{"compound": "Si(100)-(2×1), with one H on each dimer atom", "system": "Mo atom (in C10H24MoN3; bonded to 3 N, and to Si of the surface) of the adsorbed product of the step Si-H* + Mo(NtBu)2(NMe2)2 → Si-Mo(NtBu)2(NMe2)* + HNMe2, coverage 0.85 per nm²", "method": "r2SCAN on r2SCAN+rVV10 geometries", "remark": "the product may have lower forms", "ground-state QTAIM charge of Mo [e]": 1.88, "Bader charge on Mo in the core-hole state, including the charge of the hole [e]": 1.43, "Bader electrons gained by the adsorbate upon core-hole creation (overestimates the charge transfer)": 0.52}
{"compound": "*N2H4 + *Br → *NH2NH + *HBr on Mo(110)", "method": "RPBE//rev-vdW-DF2", "remark": "only an estimate, as no saddle converged", "ETS − EIS, with the reactants adsorbed separately as the initial state [eV]": 1.84}
{"compound": "amorphous 1:3:2 indium-gallium-zinc oxide", "system": "O atom (bonded to 1 Ga and 2 Zn; 2.44 Å from the defect) at interstitial H (charge -1; as H on metal; nearest metals Ga at 1.5 Å, Zn at 2.5 Å, In at 2.5 Å, Ga at 3.0 Å and Zn at 3.4 Å)", "method": "DFT-r2SCAN", "remark": "such values missed their lab check; a learned potential made the glass; usually not the lowest form at this charge", "¹⁷O C_Q [MHz]": 6.73, "quadrupolar asymmetry": 0.31}
{"compound": "layered hexagonal AlN (layers constrained to be planar) with 8.33% of the cations replaced by B atoms that fill adjacent basal planes one after another", "system": "fully relaxed Al44B4N48 supercell", "method": "HSE06 on r2SCAN+rVV10 geometries", "remark": "this method missed its lab check", "calculated energy band gap (counting any defect levels) [eV]": 4.2}
{"compound": "wurtzite Al0.67Sc0.33N with Mg on 8.33% of the cation sites and Ti on 8.33% of the cation sites", "system": "stress-free, one quasi-random Al24Sc16Ti4Mg4N48 cell, uniform polarization reversal through the layered hexagonal structure", "method": "r2SCAN+rVV10", "remark": "not checked against measurements", "polarisation switching barrier [meV per formula unit]": 29.0, "ΔE(reversed − initial), same dopant site occupancy [meV per formula unit]": 11.2, "Ps along c (ΔP/2) [μC/cm2]": 96.9}
{"compound": "dimerized Ge(100)-(2×1) slab with one Ge–OH and one Ge–H bond per dimer (all Ge–OH on the same side of the row)", "system": "band of the antisymmetric C-H stretch of CH3 bonded to N (the lower in wavenumber of 2 such; 9 modes per cell) at the reacting site after the step O-H* + Hf(NMe2)4 → O-Hf(NMe2)3* + HNMe2, computational cell 1.3 nm² in area", "method": "DFT-PBEsol", "remark": "not checked against measurements; the product may have lower forms", "infrared band strength per cell for out-of-plane polarisation [km/mol]": 97}
{"compound": "amorphous In-Ga-Zn oxide (In:Ga:Zn = 5:1:6)", "system": "O atom (of those within 4 Å) whose 1s level changes most at an O vacancy (charge +2)", "method": "r2SCAN with half a core hole", "remark": "such values missed their lab check; a learned potential made the glass; some sites aren't minima in HSE06; some sites include a lasting rearrangement of the glass", "photon energy at which the O K-edge absorption cross-section rises to 0.25 Mb (mean of 16 sites, 1 eV broadening, calibrated on the experimental ZnO peak) [eV]": 531.09, "O K-edge XAS leading-edge position at a cross section of 0.25 Mb, minimum over 16 absorbing sites, with 1 eV broadening and energies calibrated to the measured ZnO peak [eV]": 530.13, "O K-edge onset (σ = 0.25 Mb, 1 eV broadening, calibrated to expt. ZnO peak, max. of 16 sites) [eV]": 532.08, "standard deviation (1σ) of the O K-edge absorption onset over 16 sites [eV]": 0.50, "E_centroid (O K-edge XAS, 528–548 eV, 1 eV broadening, calibrated to expt. ZnO peak, avg. of 16 sites) [eV]": 538.44, "O K-edge XANES centroid energy (min. of 16 sites, range 528–548 eV, broadening 1 eV, calibrated to the expt. ZnO peak) [eV]": 537.78}
{"compound": "MoO2Br* → MoO2* + Br* on the Si-terminated (10-11) surface of hexagonal MoSi2", "method": "r2SCAN+rVV10//rev-vdW-DF2", "remark": "this method puts whole depositions too far uphill; the surface itself rearranges", "ΔEr (each adsorbed species calculated separately) [eV]": -0.08}
{"compound": "α-GaN", "system": "complex of H at an interstitial site and a Fe atom occupying a Ga lattice site, charge +1, spin 5/2, about C3v symmetry, nucleus: N with 1 Fe at 1.91 Å and 3 Ga at 1.95 to 1.99 Å, 1.91 Å from the atom with the most spin, mean of 3 alike", "method": "r2SCAN on HSE06 geometries", "remark": "in a test radical the isotropic part was over 25% off the all-electron value", "¹⁴N isotropic hyperfine coupling constant [MHz]": 5.37, "¹⁴N anisotropic hyperfine constant b (A∥ = a + 2b) [MHz]": 0.82}
{"compound": "amorphous SiOCN with 11% H (modelled as Si40O40N18C10H14)", "system": "reaction Si-N + H2 → Si-H + H-N of one molecule with one Si-N bond, at one 1.71 Å bond picked as typical, with the attacked Si bonded to 1 O and 3 N, and the leaving N to 3 Si at angles of 117° and 135° to the bond", "method": "rev-vdW-DF2 on r2SCAN+rVV10 geometries", "remark": "barely checked against measurements; the glass is a bond-switching model; probably about 0.2 eV too low, to judge by coupled cluster on molecules; the attacked bond doesn't fully break; a higher saddle may lie on the way", "barrier height ΔE‡ relative to the infinitely separated molecule and glass [eV]": 2.64, "E_act with respect to the molecule's most favorable state next to the bond [eV]": 1.14}
{"compound": "InGaZnO4 in the amorphous phase", "system": "O atom (bonded to 1 In, 1 Ga and 2 Zn; 2.91 Å from the defect) at an O vacancy holding one H (charge +1; as H on metal; the missing O was bonded to 1 Ga and 2 Zn; nearest metals Zn at 1.8 Å, Zn at 2.6 Å, Ga at 3.5 Å, Zn at 3.6 Å and Zn at 3.6 Å)", "method": "HSE06 on r2SCAN geometries", "remark": "such values missed their lab check; a learned potential made the glass; includes a lasting rearrangement of the glass", "¹⁷O C_Q [MHz]": -3.26}
{"compound": "amorphous Al2O3 film surface with an areal OH density of 7.2/nm²", "system": "inhibitor layer of (dimethylamino)trimethylsilane (bound by SiMe3(NMe2) + H* → SiC3H9* + C2H7N), 1.11 nm² of surface per supercell", "method": "optB88-vdW//r2SCAN+rVV10", "remark": "r2SCAN+rVV10 missed its lab check on layers' densities and losses; one patch of a glass that a learned potential made; the slab has a lower form", "reaction energy per added molecule from 0 to 0.9 per nm² [eV]": -1.13, "reaction energy per added molecule from 0.9 to 1.8 per nm² [eV]": -1.18, "reaction energy per added molecule from 1.8 to 2.7 per nm² [eV]": -1.04, "reaction energy per added molecule from 2.7 to 3.6 per nm² [eV]": -0.39}
{"compound": "amorphous In-Ga oxide (In:Ga = 3:1)", "system": "O atom (neighbours Ga at 1.84 Å (which has 3 O), In at 2.21 Å (5 O), In at 2.32 Å (6 O), In at 2.37 Å (5 O); 2.76 Å from the defect) at an O vacancy (charge +1; the missing O was bonded to 3 In and 1 Ga; nearest metals Ga at 1.8 Å, In at 2.3 Å, In at 2.4 Å, In at 3.2 Å and In at 3.7 Å)", "method": "HSE06 on r2SCAN geometries", "remark": "a learned potential made the glass; it may ionize in a larger cell; this form is never the stable one in HSE06", "atomic s spin population ρs in the PAW sphere [electrons]": 0.006, "on-site p spin magnetisation within the PAW radius [electrons]": 0.039}
{"compound": "Cl on S's site beside Cl on S's site in the same plane in free-standing monolayer 2H-WS2", "method": "DFT-HSE06", "remark": "a charge is only barely stable", "lowest-energy charge state for a mid-gap Fermi level [e]": 1, "highest stable charge state [e]": 2, "lowest thermodynamically stable charge state [e]": -1}
{"compound": "am-HfO2 with a surface OH concentration of 6.7 per nm²", "system": "surface Hf atom (bonded to 6 O, and to Cl of the adsorbate; 3.1 Å below the adsorbate-free surface's top heavy atom) beside intact adsorbed SiCl4, adsorption density 0.84 nm⁻²", "method": "HSE06 ΔSCF on r2SCAN+rVV10 geometries", "remark": "its lab check passed, but had no case like this; one small patch, and a learned potential made the glass; at best metastable, as a reacted form is lower; less sure for a transition metal in a compound", "Hf 4f7/2 relative binding energy (substrate line set to zero) [eV]": 0.60}
{"compound": "epitaxial Pt strained to the in-plane lattice of Ag(100)", "method": "rev-vdW-DF2", "remark": "the same calculation in r2SCAN+rVV10 missed its lab check on wetting; the program warned about an electronic state", "energy released per atom on forming the first monolayer from free gas-phase atoms (positive if exothermic) [eV]": 5.26}
{"compound": "Ta on Mo's site beside O on S's site in free-standing monolayer 2H-MoS2", "method": "dielectric-dependent range-separated hybrid r2SCAN", "lowest-energy charge state for a mid-gap Fermi level [e]": -1, "highest stable charge state [e]": 1, "lowest thermodynamically stable charge state [e]": -1}
{"compound": "gas-phase dipolar dissociation e⁻ + AlH2(NH3) → AlH2⁻ + NH3⁺ + e⁻", "method": "CCSD(T)//ωB97X-D3(BJ)", "remark": "not checked against measurements", "minimum energy thermochemically required for the reaction at 0 K [eV]": 10.01}
{"compound": "IrF6 adsorbed on Ir(111) already carrying 7.8 Si adatoms per square nanometre", "system": "slab area 1.03 × 10⁻¹⁴ cm² per cell", "method": "rev-vdW-DF2", "remark": "this method missed its lab check on clean surfaces; the surface itself rearranges; an adsorbed state may be short-lived; it may split as it lands", "adsorption energy (negative values indicate binding) [eV]": -4.50}
{"compound": "B3 AlAs", "system": "Al on the As site, in the q = -2 charge state", "method": "DFT-r2SCAN", "remark": "such values missed their lab check", "mean initial-state As 3d binding energy shift of 3 atoms at 4.0 Å from the defect centre, relative to the pristine crystal [eV]": -0.68, "mean initial-state As 3d binding energy shift of 8 atoms at 4.1 Å from the defect centre, relative to the pristine crystal [eV]": -0.68}
{"compound": "single Cu adatom on 1 ML pseudomorphic Rh/Ru(0001)", "method": "transition-state theory on PBEsol with r2SCAN+rVV10's prefactor", "remark": "not checked against measurements; the added element's arrangement is assumed", "rate constant k_hop(25 °C) per path, easiest direction [s⁻¹]": 2.8e+10, "rate constant k_hop(100 °C) per path, easiest direction [s⁻¹]": 6.6e+10}
{"compound": "IrAl", "space_group": "Pm-3m", "system": "free-standing 1.12 nm thick (111) film, 13 atomic layers, both faces Al-terminated", "method": "RPBE on rescaled r2SCAN geometries", "remark": "this method missed its lab check on elements' work functions", "workfunction ϕ [eV]": 4.58}
{"compound": "two-atom system of uncharged Sc and Kr in free space", "system": "most stable electronic state found, E = 0 for the dissociated atoms", "method": "scalar-relativistic ωB97M-V", "remark": "not checked against measurements", "E_int at R = 0.25 Å [eV]": 8170.5, "E_int at R = 0.3 Å [eV]": 5345.5, "E_int at R = 0.35 Å [eV]": 3712.7, "E_int at R = 0.4 Å [eV]": 2613.9, "E_int at R = 0.45 Å [eV]": 1838.7, "E_int at R = 0.5 Å [eV]": 1333.3}
{"compound": "rhombohedral LaAlO3", "space_group": "R-3c, no. 167", "system": "As atom occupying an Al lattice site", "method": "r2SCAN with HSE06 band edges", "remark": "a further charge may be stable", "maximum stable charge state [e]": 2, "lowest stable defect charge state [e]": 0.00}
{"compound": "Ti-substituted HfO2 with the tetragonal P42/nmc structure and an Ti cation fraction of 6.25%", "system": "stress-free, Hf30Ti2O64 SQS supercell, one configuration", "method": "HSE06 on r2SCAN+rVV10 geometries", "remark": "the same calculation in r2SCAN+rVV10 missed its lab check", "ΔE relative to the polar Pca2_1 phase [meV per formula unit]": 51.6}
{"compound": "the reaction SiCl3N(C(CH3)(NCH(CH3)2))(CH(CH3)2)* → iPr-amd* + SiCl3* on Si-terminated CoSi2(111)", "system": "iPr-amd: N,N'-diisopropylacetamidinate", "method": "harmonic transition-state theory on rev-vdW-DF2", "remark": "this method missed its lab check on barriers; a lower, chelated state may have been missed; a lower path, on which other bonds change too, may exist", "log10 of the forward rate coefficient in s⁻¹ at 200 °C": -11.2, "log10 of the forward rate coefficient in s⁻¹ at 300 °C": -7.3, "log10 of the forward rate coefficient in s⁻¹ at 400 °C": -4.5}
{"compound": "AsH3 on the fluorinated β-Ga2O3(010) surface carrying 2.9 terminal and 8.7 bridging F atoms per nm²", "system": "undissociated, 0.73 molecules/nm²", "method": "RPBE-D3//r2SCAN+rVV10", "remark": "not checked against measurements; the surface is metastable, as it has a lower form; a bond of the surface opens", "E_ads (negative for stable adsorption) [eV]": -0.94}
{"compound": "gaseous Nb(NH2)4", "system": "name: tetraamidoniobium", "method": "CCSD(T)//ωB97X-D3(BJ)", "remark": "not checked against measurements", "vertical ionization energy [eV]": 6.28, "adiabatic IP [eV]": 5.64}
{"compound": "Ge (Fd-3m) with Ga on 1.85% of the Ge sites (8.1×10²⁰ cm⁻³)", "system": "periodic array of neutral dopants, at the undoped r2SCAN lattice, no spin-orbit coupling, conduction band edge taken at L", "method": "TASK on r2SCAN geometries", "remark": "the same calculation in HSE06 missed its lab check", "Burstein–Moss shift of the undoped host at the same hole concentration in the rigid-band approximation [eV]": 0.735, "conductivity effective mass of the undoped host with the same number of holes in the rigid-band model [m_e]": 0.274, "ħω_p (unscreened, undoped host in the RBA, equal hole density) [eV]": 2.02}
{"compound": "alpha-AlF3", "space_group": "R-3c, no. 167", "system": "C at an interstitial site", "method": "DD-RSH-CAM", "remark": "a lower state may be missing; a further charge may be stable; this method missed its lab check", "lowest stable defect charge state [e]": -2}
{"compound": "β-Si3N4(0001) surface terminated with 6.0 NH2 and 6.0 NH per nm²", "system": "gain peak (mostly the symmetric N-H stretch of weakly hydrogen-bonded NH2 bonded to Si; the lower in wavenumber of 2 such) in the infrared difference spectrum (after less before, reacting groups only, field normal to the surface, 20 cm-1 line width) of the step N-H* + Hf(MeCp)2Me(OMe) → N-Hf(MeCp)2(OMe)* + CH4, computational cell 1.5 nm² in area", "method": "r2SCAN+rVV10", "remark": "not checked against measurements; the product may have lower forms", "increase in IIR per cell, reported as one line of the same peak amplitude [km/mol]": 6.7}
{"compound": "adlayer of tmeda on Co(0001)", "system": "1.33 nm² cell, tmeda: tetramethylethylenediamine", "method": "rev-vdW-DF2", "work function of the adsorbate-covered surface at 0.8 per nm² [eV]": 3.76, "adsorbate Bader charge, averaged over the adlayer, at 0.8 adsorbates/nm² [e]": 0.06, "work function of the adsorbate-covered surface at 1.5 per nm² [eV]": 3.29, "adsorbate Bader charge, averaged over the adlayer, at 1.5 adsorbates/nm² [e]": 0.01, "work function of the adsorbate-covered surface at 2.3 per nm² [eV]": 3.23, "adsorbate Bader charge, averaged over the adlayer, at 2.3 adsorbates/nm² [e]": -0.02}